DFT results

a single H adatom on Rh(111) | GGA-PBEsol | distance to the nearest Rh atom (at its lowest site) 1.85 Å | height above the clean surface's outermost atom (at its lowest site) 1.00 Å | Bader charge (at its lowest site) -0.14 e | magnitude of its Hirshfeld spin moment (at its lowest site) 0.00 μB | energy in the hcp hollow less that in the fcc hollow 0.031 eV